Calculated properties

- trigonal potassium cadmium thallium chloride KCdTlCl₆ (space group P312): LDA (remark: doubtful: it relaxed to a cell whose proportions differ from the given one's by over 8%) orientationally averaged effective hole mass (harmonic average) 7.670 m_e, VRH shear modulus G 6.68 GPa, polycrystalline Young's modulus (Hill) 18.21 GPa, elastic constant C11 43.77 GPa, elastic constant C12 27.06 GPa
- monoclinic Mg₃NCl₂I (space group Pm): HSE06 (remark: doubtful) orientationally averaged effective hole mass (harmonic average) 0.654 m_e